Computed values

compound, symmetry, functional, remark, result
Bi₄Ba₃Li₄, "Immm, no. 71", r2SCAN+rVV10, -, ρλ figure of merit along the worst transport axis 463 ×10⁻¹⁶ Ω m²
K2CeErSe4, P2/m, r2SCAN+rVV10 shifted to the HSE06 gap, 4f levels left out, direct-transition absorption onset at α = 1 × 10⁴ cm⁻¹ 2.93 eV; calculated absorption onset relative to the band gap 0.15 eV; direct-transition absorption onset at α = 10 × 10⁴ cm⁻¹ 4.94 eV; coefficient of direct absorption for 589 nm light 0.00 per μm; limiting efficiency of a 0.5-micrometre-thick solar cell based on the direct absorption spectrum 3.6 %
MgAg8Al2, C2/m, r2SCAN meta-GGA, -, shear modulus μ 30.5 GPa; elastic modulus 83.1 GPa; Poisson's ratio σ 0.36; mass density 8.43 g cm⁻³; bulk modulus (K) 101 GPa; A^U 3.4
Ga₆Pd₄Sr, "P6̄m2, no. 187", r2SCAN meta-GGA, -, shortest Pd–Ga distance 2.56 Å; shortest Sr–Ga distance 3.27 Å
CrYSe₃, "Pnma, no. 62", r2SCAN meta-GGA, -, average spin moment per Cr atom including induced moments 3 μB
Al₂RhNiLa, "P4/nmm, no. 129", r2SCAN meta-GGA, -, shortest Ni–Al distance 2.46 Å; shortest Rh–Al distance 2.47 Å; shortest La–Rh distance 3.23 Å
Pt₉TaTi₂, "P4/mmm, no. 123", r2SCAN meta-GGA, -, calculated band gap in the presence of spin-orbit coupling 0.00 eV
Ru₃LaSi₂, "P6/mmm, no. 191", r2SCAN meta-GGA, -, electronic DOS at the Fermi energy 0.26 per eV per atom